Task: estimate the r²SCAN+rVV10 result for the reaction AsH3(g) → AsH2* + H* (dissociative adsorption) at the two atoms of one dimer (bare As and bare As) on clean GaAs(001)-β2(2×4) (the dimer is a top one, 2.55 nm² cell).
Answer: product-state bond length of the newly formed As–As bond 2.56 Å and r(H-As), bond formed, in the product geometry 1.51 Å